Calculated properties

| compound | symmetry | theory | unscreened plasma frequency [eV] | Fermi velocity vF (rms) [×10⁵ m/s] | ρλ [×10⁻¹⁶ Ω m²] | spin polarisation of the current [%] |
|---|---|---|---|---|---|---|
| NbCoRhGa | F4̄3m, No. 216 | r2SCAN meta-GGA | 0.96 | 1.99 | 108 | 100 |